First-principles data

| compound | symmetry | system | theory | remark | result |
|---|---|---|---|---|---|
| CdGa$_4$P$_4$S | R3m, rhombohedral | (10-10) in-plane biaxial strain of +1.5%, no out-of-plane cell relaxation | DFT (r2SCAN) | - | energy relative to the unstrained cell 5.371 meV/atom; mean in-plane stress, positive in tension 2.852 GPa |
| hexagonal Ni$_3$Sn | - | - | TM | - | density of states within about 0.2 eV of the Fermi level 0.602 states/eV per atom |
| NbMo$_2$Se$_2$Te$_4$ | P3m1, trigonal | - | optPBE-vdW | - | volume 26.2 Å³ per atom |
| Al$_2$TeS$_4$ | C2/m, monoclinic | - | r²SCAN+D3(BJ) | - | mean electron effective mass 0.43 electron masses |
| AsSeI | P-1, triclinic | keeping the AsSI lattice | rVV10 | - | hole mass (harmonic mean over directions) 0.578 m_e |
| W$_2$IrPtNi$_2$ | P4mm, tetragonal | - | hybrid DFT (HSE06) | doubtful | density of states within about 0.2 eV of the Fermi level 0.578 states/eV per atom |
| Li$_3$MoO$_3$H$_3$ | R3, rhombohedral | - | hybrid DFT (HSE06) | - | density 2.796 g/cm³; mean distance to the nearest neighbour 1.863 Å; lattice constant a 5.154 Å; lattice constant c 12.99 Å; mean distance from the H site to its 4 nearest neighbours 2.011 Å |
| D022 NbAl$_3$ | I4/mmm, tetragonal | - | DFT (PBEsol) | - | formation energy -0.43 eV per atom |